Crystal	Symmetry	Case	Functional	Result
triclinic (C16H17ONTe)(C16H17O2N)	P1, no. 1	(01-1) surface	r2SCAN+D4	surface energy γ 0.09 J/m2
Mg3B14C6N8	P-3	-	r2SCAN meta-GGA	magnetic moment per atom 0.00 μB per atom
cubic Ti5Os8Sn3 intermetallic	Pm-3m, no. 221	-	r2SCAN+rVV10	mass density 14.45 g/cm³; decomposition energy ΔE_d (compound minus competing phases) 42 meV/atom; cohesive energy (E_coh) 6.94 eV atom⁻¹
rhombohedral Y6ScMg22 intermetallic	R3m, no. 160	-	r2SCAN meta-GGA	average volume per atom 25.0 Å³/atom